First-principles data

According to r2SCAN+rVV10, TiSnSe$_{4}$ [P2/m, #10] has a wavelength of the dip in R(λ) of 430 nm and a minimum reflectance of the dip of 26 %.

According to r2SCAN+rVV10, Ti$_{2}$PS$_{2}$ [R-3m, #166] has a wavelength of the dip in R(λ) of 530 nm and a minimum reflectance of the dip of 35 %.

According to r2SCAN, Ti$_{2}$Ni$_{2}$Ir$_{2}$ZnAl [P-4m2, #115] has a wavelength of the dip in R(λ) of 410 nm and a minimum reflectance of the dip of 48 %.

According to r2SCAN+U, TiNbO4 [Cmmm] has a wavelength of the dip in R(λ) of 560 nm and a minimum reflectance of the dip of 9 %.

At the r2SCAN level, SrAu4Bi [F-43m] shows a wavelength of the dip in R(λ) of 620 nm and a minimum reflectance of the dip of 51 %.

According to r2SCAN, CaAg$_{4}$In$_{2}$Ga [R-3m, #166] has a wavelength of the dip in R(λ) of 560 nm and a minimum reflectance of the dip of 69 %.

According to r2SCAN, Zr$_{3}$NiAl$_{3}$Ge$_{2}$ [P-62m, #189] has a wavelength of the dip in R(λ) of 520 nm and a minimum reflectance of the dip of 46 %.

At the r2SCAN level, YPt9Al2 [P4/mmm] shows a wavelength of the dip in R(λ) of 740 nm and a minimum reflectance of the dip of 50 %.